{"compound": "Fe₄PdPt₂", "space_group": "I4mm, No. 107", "method": "DFT (PBEsol)", "a-axis lattice constant [Å]": 2.784, "unit-cell parameter c [Å]": 23.23, "theoretical density [g cm⁻³]": 13.28, "mean NN distance [Å]": 2.523, "mean bond length at the Pd site for 13-fold coordination [Å]": 2.746}